Calculated properties

compound	system	theory	remark	barrier height measured from the adsorbed state [eV]	ETS − E(separated reactants) [eV]
TiN(111) with a full monolayer of O at the next-layer N lattice sites and 1/3 ML H bonded to O	reaction CoCp(CO)2 → Co(C5H5)(CO)* + CO (CoCp(CO)2 = dicarbonyl(cyclopentadienyl)cobalt), 0.93 nm² cell	rev-vdW-DF2//r²SCAN+rVV10	r2SCAN+rVV10 missed its lab check on barriers; a lower path may exist; a structure isn't fully relaxed	1.98	1.14
non-crystalline HfO2 with 6.7 surface OH groups per square nanometer	reaction Mo(cht)(CO)3 → Mo(cht)(CO)2* + CO (Mo(cht)(CO)3 = tricarbonyl(cycloheptatriene)molybdenum), 1.19 nm² cell	HSE06-D3(BJ)//r²SCAN+rVV10	r2SCAN+rVV10 missed its lab check on barriers; one patch of a glass that a learned potential made; the saddle may be that of another motion	1.59	0.20